{"formula": "CsK2PrSb2O6", "sg": "P-3m1", "xc": "r2SCAN+rVV10", "remark": "4f moments left out", "net magnetization [μ_B/atom]": 0.00}